intermetallic Mg9InSn2 (space group P4/mmm), neutral Sn interstitial (Sn_i), 24-atom host supercell, chemical potentials taken from the elemental phases
functional: r2SCAN meta-GGA
remark: doubtful
E_form: 2.27 eV

nickel zinc arsenide (NiZnAs) (space group P4/nmm), neutral Zn on the Ni site (Zn_Ni), 24-atom host supercell, chemical potentials taken from the elemental phases
functional: DFT-LDA
remark: doubtful: it includes the strain energy of another functional's geometry
E_form: 0.82 eV

intermetallic IrCu2Al3 (space group P4/mmm), neutral Al on the Cu site (Al_Cu), 24-atom host supercell, chemical potentials taken from the elemental phases
functional: r2SCAN meta-GGA
E_form: 1.24 eV

hafnium molybdenum chromium nitride (HfMo2CrN4) (space group Pm), neutral Cr on the Hf site (Cr_Hf) (site 2 of 2), 32-atom host supercell, chemical potentials taken from the elemental phases
functional: r2SCAN meta-GGA
E_form: 1.24 eV

barium copper bismuth oxide (Ba2Cu3BiO6) (space group P4/mmm), neutral Bi vacancy (V_Bi), 48-atom host supercell, chemical potentials taken from the elemental phases
functional: TM
remark: doubtful: it includes the strain energy of another functional's geometry
E_form: 4.35 eV

In8P3Sb5 (space group R3m), neutral In vacancy (V_In) (site 8 of 8), 48-atom host supercell, chemical potentials taken from the elemental phases
functional: DFT (PBEsol)
remark: doubtful: it relaxed to a cell whose proportions differ from the given one's by over 8%
E_form: 2.38 eV

yttrium silicide (Y4Si3) (space group I-43d), neutral O in an interstitial position (O_i), 28-atom supercell, Si-rich conditions
functional: r2SCAN meta-GGA
E_form: -3.79 eV

InB5N4As2 (space group Cm), neutral B vacancy (V_B) (site 3 of 5), 36-atom host supercell, chemical potentials taken from the elemental phases
functional: DFT (PBEsol)
E_form: -1.45 eV